Formula, Symmetry, Case, Theory, Result
Ca2Pd3Sb2, C2/m, "(100) surface, 5.0 Å film", optB88-vdW, work function Φ 3.52 eV
PtBi₂Se, R3̄m, "Cl_{Se}, substitution level 1/7", vdW-DF3-opt2, density of states within about 0.4 eV of the Fermi energy 0.490 states/eV per atom
Sn₅Si, Cmc2₁, -, r2SCAN meta-GGA, Voigt–Reuss–Hill shear modulus 22.74 GPa; E_Hill 57.49 GPa; ΔH_mix from the Cmcm end members Si and Sn 67.61 meV atom⁻¹; Poisson's ratio from the Hill-averaged bulk and shear moduli 0.264; Vickers hardness predicted by an empirical model 3.434 GPa; longitudinal wave speed cL in a polycrystal 3.804 km s⁻¹
Ba₃CaNi, R3̄m, "Cu_{Ni}, substitution level 1/7", PET-OMat-S (machine-learned potential), substitutional energy -0.04 eV
Pt₂AuSn₄, R3̄m, -, PET-OMat-S (machine-learned potential), min. optical phonon freq. at Γ (imag. as negative) 41.03 cm^-1
Mg₃ZnN, Pm3̄m, -, PET-MAD-S 1.6 (machine-learned potential), cell volume per atom 15.2 A^3/atom
HgPH3, P21/m, "sheet, 2 layers", HSE06 hybrid DFT, theoretical bandgap 2.63 eV
Ga₄Al₃As₇, R3, -, r2SCAN meta-GGA, lattice parameter a 10.61 Å; cell length c 9.825 Å